rhombohedral Y$_{4}$P$_{3}$ in #166 was studied in r2SCAN+rVV10, where its interband ε2 (0.5 eV) equals 18, its interband ε2 (0.75 eV) equals 25, its interband ε2 (1 eV) equals 24, its interband ε2 (1.25 eV) equals 15, its interband ε2 (1.5 eV) equals 11 and its interband ε2 (2 eV) equals 5.6. Within r2SCAN+rVV10, monoclinic As$_{3}$Se$_{4}$ in #12 is found to have a colour CIELAB (L*) of 84, a colour CIELAB (a*) of 0.00, a colour CIELAB (b*) of -4 and a colour CIELAB (C*) of 4. monoclinic In$_{2}$Cs$_{8}$O$_{7}$ in #14 was studied in r2SCAN+rVV10, where its formation energy equals -1.54 eV/atom. Within DFT-r2SCAN, tetragonal SnGa$_{3}$Ag$_{4}$Ca$_{2}$ in #115 is found to have a states at the Fermi level of 0.43 per eV per atom. Within DFT-r2SCAN, trigonal Mn$_{2}$Li$_{14}$S$_{9}$ in #147 is found to have a largest spin moment within a sphere of 4.11 μB. Within DFT-r2SCAN, La4Pd2N in C2/m is found to have a plasma frequency of 2.07 eV, a rms Fermi velocity of 2.51 ×10⁵ m/s, a resistivity times mean free path of 31.3 ×10⁻¹⁶ Ω m², a lowest plasma frequency of 1.68 eV, a highest plasma frequency of 2.54 eV and a resistivity times mean free path along best axis of 21.5 ×10⁻¹⁶ Ω m². cubic VMgCs$_{2}$F$_{6}$ in #225 was studied in r2SCAN+U, where its effective density of valence states at 300 K equals 3.6e+21 per cm³ and its distance to the next valence band of its spin equals 0.00 eV. MgPd3Sb in P2/m was studied in DFT-r2SCAN, where its states at the Fermi level equals 0.34 per eV per atom. rhombohedral Pt$_{2}$Se$_{3}$ in #166 was studied in DFT-HSE06, where its calculated band gap equals 0.00 eV. Within r2SCAN+U, InTiVF6 in C2/c is found to have a formation energy of -2.99 eV/atom. tetragonal Ru$_{2}$FeMn in #123 was studied in DFT-r2SCAN, where its formation energy equals -0.02 eV/atom. Ca2GaBr in P21/m was studied in r2SCAN+rVV10, where its mean Bader basin volume (Ca) equals 15.9 Å³, its mean Bader basin volume (Ga) equals 37.8 Å³ and its mean Bader basin volume (Br) equals 38.0 Å³. Within r2SCAN+rVV10 shifted to the HSE06 gap, Ag2CdCl4 in I-42m is found to have a refractive index at long wavelengths of 1.84, an electronic permittivity of 3.37, a refractive index at 589 nm of 1.88, a birefringence at long wavelengths of 0.042, a birefringence at 589 nm of 0.045 and a Abbe number of 25. Within DFT-r2SCAN, tetragonal PtMoTa$_{6}$ in #139 is found to have a plasma frequency of 4.62 eV, a rms Fermi velocity of 4.93 ×10⁵ m/s, a resistivity times mean free path of 13.6 ×10⁻¹⁶ Ω m², a lowest plasma frequency of 3.79 eV, a highest plasma frequency of 4.99 eV and a resistivity times mean free path along best axis of 11.7 ×10⁻¹⁶ Ω m². ScNiPtCu in Pmmm was studied in DFT-r2SCAN, where its elastic constant (C11) equals 252 GPa, its elastic constant (C12) equals 124 GPa, its elastic constant (C13) equals 137 GPa, its elastic constant (C22) equals 227 GPa, its elastic constant (C23) equals 134 GPa and its elastic constant (C33) equals 241 GPa. V2W3Mo in C2/m was studied in DFT-r2SCAN, where its states at Fermi level with spin-orbit coupling equals 0.49 per eV per atom. monoclinic Cr$_{2}$Mn$_{3}$Ca$_{2}$Ba$_{7}$O$_{20}$ in #12 was studied in r2SCAN+U, where its energy above hull equals 0.0 meV/atom and its density equals 5.36 g/cm³. hexagonal Co$_{3}$Hf$_{2}$Si in #194 was studied in DFT-r2SCAN, where its permittivity at 633 nm (ε1) equals -1.8 and its permittivity at 633 nm (ε2) equals 25. tetragonal BiPd$_{2}$Y$_{5}$ in #140 was studied in DFT-r2SCAN, where its unscreened plasma energy of free electrons equals 1.90 eV, its lowest plasmon equals 12.79 eV, its plasmonic quality −ε1/ε2 at 633 nm equals 0.28, its sunlight absorbed by an opaque piece equals 47 %, its daylight through a 10 nm film equals 42 % and its width of hyperbolic range equals 0.00 eV. rhombohedral cuprous hexafluoroantimonate (CuSbF$_{6}$) in #148 was studied in DFT-HSE06, where its calculated band gap equals 0.74 eV. orthorhombic NbCa$_{3}$N$_{3}$ in #63 was studied in DFT-r2SCAN, where its bulk over shear modulus equals 1.79, its longitudinal sound speed equals 6.51 km/s, its transverse sound speed equals 3.68 km/s, its mean sound speed equals 4.10 km/s, its Debye temperature equals 474 K and its minimum lattice thermal conductivity equals 1.2 W/(m K). Within DFT-r2SCAN, monoclinic Zn$_{2}$Au$_{5}$Cu$_{2}$ in #12 is found to have a states at Fermi level with spin-orbit coupling of 0.28 per eV per atom. triclinic Tl$_{3}$Se$_{4}$H$_{4}$ in #2 was studied in r2SCAN+rVV10, where its mean Bader basin volume (Tl) equals 30.9 Å³, its mean Bader basin volume (H) equals 6.8 Å³ and its mean Bader basin volume (Se) equals 32.9 Å³. orthorhombic RuLi$_{2}$NaH$_{5}$ in #71 was studied in DFT-r2SCAN, where its hole mass (along a) equals 1.1 m_e.